Calculated properties

monoclinic HfO<sub>2</sub>(-111) hydroxylated to 2.3 bridged and 2.3 terminal OH groups/nm², adsorbed product of the step O-H* + O-Zr(NMe2)3* → (O)2Zr(NMe2)2* + HNMe2 (earlier: Zr(NMe2)4 binds at O-H and loses NMe2 as HNMe2), θ = 0.76 nm⁻² / r²SCAN on r²SCAN+rVV10 geometries (remark: the product may have lower forms) / ΔVL on adsorption with respect to the adsorbate-free substrate: -0.38 eV
amorphous SiO2 with 4.1 OH per nm², adsorbed product of the step O-H* + Sn(NMe2)4 → O-Sn(NMe2)3* + HNMe2, coverage 0.69 per nm² / r²SCAN on r²SCAN+rVV10 geometries (remark: one small patch, and a learned potential made the glass; the surface is metastable, as it has a lower form; the product may have lower forms) / ΔVL on adsorption with respect to the adsorbate-free substrate: -0.69 eV